Calculated properties

formula  symmetry  functional  result  observed
α-MoSi₂  I4/mmm, No. 139  DFT-r2SCAN  density 6.30 g cm⁻³; decomposition energy (negative if stable) -149 meV/atom; energy of cohesion 5.46 eV per atom; N(EF) 0.07 per eV per atom  density = 6.29 g/cm³ (X-ray density)
HgTe  Pm-3m, No. 221  r2SCAN+D4  density 10.19 g cm⁻³; decomposition energy (negative if stable) 444 meV/atom; N(EF) 0.74 per eV per atom  HgTe (F-43m): density = 8.17 g/cm³
TiZrCl₂  P3m1, No. 156  rev-vdW-DF2  density 4.29 g cm⁻³; decomposition energy (negative if stable) 116 meV/atom; N(EF) 0.79 per eV per atom  -
YTa3Ru2  P4/mmm  DFT-r2SCAN  density 13.03 g cm⁻³; decomposition energy (negative if stable) -37 meV/atom; energy of cohesion 7.10 eV per atom; N(EF) 0.51 per eV per atom  -
GaNi₉  P-1, No. 2  DFT-PBE  density 8.93 g cm⁻³; decomposition energy (negative if stable) 12 meV/atom; energy of cohesion 4.65 eV per atom; N(EF) 1.62 per eV per atom  -
Ca₄OI₆  P6₃mc, No. 186  r2SCAN+rVV10  density 4.54 g cm⁻³; decomposition energy (negative if stable) 58 meV/atom; energy of cohesion 3.91 eV per atom  -
WLaCaKO₆  F-43m, No. 216  DFT-r2SCAN  density 5.91 g cm⁻³; decomposition energy (negative if stable) 131 meV/atom; energy of cohesion 6.02 eV per atom  -
Mn₂NaAsS  P3m1, No. 156  DFT-r2SCAN  density 3.85 g cm⁻³; decomposition energy (negative if stable) 27 meV/atom; energy of cohesion 3.50 eV per atom  -
FeBaAsH  P4/nmm, No. 129  DFT-r2SCAN  density 5.42 g cm⁻³; energy of cohesion 3.66 eV per atom  -
SnPd₂Ba₂  Fdd2, No. 43  DFT-r2SCAN  density 7.06 g cm⁻³; decomposition energy (negative if stable) -26 meV/atom; energy of cohesion 3.87 eV per atom; N(EF) 0.07 per eV per atom  -
PbCa₂I₆  R-3, No. 148  r2SCAN+rVV10  density 4.72 g cm⁻³; decomposition energy (negative if stable) -1 meV/atom; energy of cohesion 3.28 eV per atom  -
FeO₂H₂F  Cc, No. 9  DFT-r2SCAN  density 3.38 g cm⁻³; decomposition energy (negative if stable) 25 meV/atom  -
fcc NiH  -  DFT-r2SCAN  density 7.96 g cm⁻³; decomposition energy (negative if stable) 5 meV/atom; energy of cohesion 3.50 eV per atom; N(EF) 0.37 per eV per atom  -
NbFePb₂O₆  Amm2, No. 38  r2SCAN+U  density 8.06 g cm⁻³; decomposition energy (negative if stable) 26 meV/atom  PbNb0.5Fe0.5O3 (alloy, rhombohedral perovskite, R3m): density = 8.47 g/cm³ (ceramic, 298 K, X-ray density, X-ray diffraction)
V₄CP₃  P6₃/mmc, No. 194  DFT-r2SCAN  density 5.30 g cm⁻³; decomposition energy (negative if stable) 2 meV/atom; energy of cohesion 5.41 eV per atom; N(EF) 0.40 per eV per atom  -
Ti₃RbO₅N  Immm, No. 71  r2SCAN+rVV10  density 3.93 g cm⁻³; decomposition energy (negative if stable) 13 meV/atom; energy of cohesion 6.38 eV per atom  -
PaO3  R-3m  DFT-r2SCAN  density 11.19 g cm⁻³  -
KRbO  R-3m, No. 166  vdW-DF3-opt2  density 3.04 g cm⁻³; decomposition energy (negative if stable) 29 meV/atom  -
L12 Pd₃Sc  Pm-3m, No. 221  DFT-PBE  density 9.40 g cm⁻³; decomposition energy (negative if stable) -321 meV/atom; energy of cohesion 4.66 eV per atom; N(EF) 0.67 per eV per atom  -
Al₅CrO₁₀H₂  P1, No. 1  r2SCAN+U  density 4.02 g cm⁻³; decomposition energy (negative if stable) 31 meV/atom  -
LuYAu  Pnma  DFT-r2SCAN  density 10.09 g cm⁻³; energy of cohesion 4.68 eV per atom; N(EF) 0.694 per eV per atom  -
half-Heusler LiGaSn  F-43m  DFT-r2SCAN  density 5.12 g cm⁻³; energy of cohesion 2.87 eV per atom; N(EF) 0.025 per eV per atom  -
LiMnCrO4  Imma  DFT-PBE  density 4.26 g cm⁻³; decomposition energy (negative if stable) -22 meV/atom; energy of cohesion 5.14 eV per atom  -
KLaSiS4  P21  DFT-r2SCAN  density 3.02 g cm⁻³; decomposition energy (negative if stable) -48 meV/atom; energy of cohesion 4.73 eV per atom  KLaSiS4 (monoclinic): density = 3.127 g/cm³ (single crystal, from X-ray cell)